* surface reaction Ta(CH3O)2(NH3)* → Ta(CH3O)2* + NH3* on the N termination of ε-phase TaN(10-11): harmonic transition-state theory on rev-vdW-DF2 (remark: this method missed its lab check on barriers; the barrier may be too low, as DFT didn't follow the whole path) log10 k_f(200 °C) in s⁻¹ 8.9, log10 k_f(300 °C) in s⁻¹ 9.7, log10 k_f(400 °C) in s⁻¹ 10.2, log10 of the backward rate constant in site⁻¹ s⁻¹ at 300 °C and unit coverages 3.3
* the product complex of the gas-phase ligand exchange Ni(CH2CHCH2)Cp + SiH3N(CH3)2 → Ni(N(CH3)2)Cp + SiH3CH2CHCH2, singlet: ωB97X-D3(BJ) Ni-C bond length (bond that breaks during the reaction) 2.03 Å, Mayer bond order of the Ni–C bond broken in the reaction 1.17, Si-N bond length (bond that breaks during the reaction) 2.42 Å, Mayer bond order of the Si–N bond broken in the reaction 0.25, nickel–nitrogen distance for the bond that the reaction forms 1.89 Å, Mayer bond order (MBO) of the Ni–N bond created during the reaction 0.67
* diamond cubic Si in Fd-3m, C on Si's site next to interstitial F, charge 0, spin 1/2, about Cs symmetry, nucleus: Si with 4 Si at 2.33 to 2.36 Å, 3.47 Å from the atom with the most spin, mean of 2 alike: DFT-HSE06 (remark: this charge is never the stable one; probably depends on the cell's size) Voronoi spin population of the atom 0.014 electrons, spin-up minus spin-down s occupation in the atom's PAW sphere 0.002 electrons, p-orbital spin population in the atom's PAW sphere -0.001 electrons, d-orbital spin population in the atom's PAW sphere 0.001 electrons
* gaseous Si(NH2)3(OSiCl2(CH2CH2CH3)): ωB97X-D3(BJ) electric dipole moment 1.90 D
* amorphous mixed oxide of indium, gallium and zinc in the atomic proportions 1:1:2, metal with a share of the trapped electrons at an O vacancy holding one H (charge -1; with two electrons trapped on metals): HSE06 ΔSCF on r2SCAN geometries (remark: not checked against measurements; a learned potential made the glass; most sites may ionize in a larger cell; some sites include a lasting rearrangement of the glass; most sites are probably less stable than at charge +1) 1σ width of the Zn 2p core-level shift (CLS) distribution for the 6 sites where that species is Zn 0.20 eV
* S→Ni substitution (S in place of Ni) at the Σ3 (112)[1-10] symmetric tilt GB in CsCl-structure NiAl, one segregated atom for every 0.80 nm² of boundary: DFT-r2SCAN (remark: not checked against measurements) Δ(2γ_int) per solute atom in the Rice-Wang model, solute at its most stable site on either fracture surface (negative = embrittling) -3.26 eV, work of separation with solute minus that without, per area (solute at the most stable site of either fracture surface) -0.65 J/m^2, surface binding energy of the solute with respect to a substitutional site in bulk NiAl, most stable site on either fracture surface, negative for binding -4.05 eV
* amorphous HfO2 with 6.7 OH per nm², MoOF4 adsorbed, 1.19 nm² cell: transition-state theory on rev-vdW-DF2//r2SCAN+rVV10 (remark: not checked against measurements; includes a rearrangement of the surface; one patch of a glass that a learned potential made; the adsorbed molecule has a nearly broken bond) k_B T² d ln k_des/dT for molecular desorption at 250 °C 1.99 eV, log10(k_des/s⁻¹) for molecular desorption at 150 °C -5.8, log10(k_des/s⁻¹) for molecular desorption at 250 °C -1.3, log10(k_des/s⁻¹) for molecular desorption at 350 °C 1.8, log10(k_des/s⁻¹) for molecular desorption at 450 °C 4.0
* Cu(111) (clean surface), reaction HfI4 → HfI3* + I*, supercell area of 0.88 nm²: rev-vdW-DF2//r2SCAN+rVV10 (remark: r2SCAN+rVV10 missed its lab check on barriers) energy barrier with respect to the adsorbed state 0.16 eV, E_TS relative to the separated reactants -1.97 eV
* In3Te4 in R-3m, r2SCAN-relaxed structure: DFT-PBEsol (remark: without dispersion, so weakly bound layers or chains may lie too far apart) average Fermi velocity 7.96 ×10⁵ m/s
* amorphous InGaZnO4 (a-InGaZnO4), O atom (bonded to 1 In, 2 Ga and 1 Zn; 2.90 Å from the defect) at an O vacancy holding two H (charge +2; as one H on metal and a hydroxyl; the missing O was bonded to 2 In, 1 Ga and 1 Zn; nearest metals In at 2.0 Å, Zn at 2.1 Å, Ga at 2.3 Å, In at 2.8 Å and Zn at 3.2 Å): DFT-r2SCAN (remark: not checked against measurements; a learned potential made the glass; without the cell's charged background, about 0.2 eV higher per unit of positive charge; with the core hole its sign may differ) initial-state O 1s core-level binding energy shift relative to the O average in the defect-free film 0.17 eV, O 1s binding energy shift in the initial-state approximation, relative to the same atom without the defect 0.27 eV
* elementary step BI3* + * → BI2* + I* on Mo(111): rev-vdW-DF2 (remark: this method missed its lab check; no saddle was found on the path; a reactant or product has no intact minimum; further bonds break past the saddle) barrier along the proposed path, relative to the adsorbed reactant 0.02 eV, apparent barrier along the proposed path, referenced to the gas-phase reactant -2.41 eV
* c-In2O3, vanadium substitutional on In, In site with 6 O ligands, mean bond length 2.19 Å, net spin moment 0 μB when the charge is +2 and 1 μB when it is +1: DD-r2SCAN (remark: the host also self-traps holes; such values missed their lab check) vertical emission energy for radiative hole capture at charge state +1 0.75 eV, Franck-Condon photoionization energy for hole release from charge +2 3.03 eV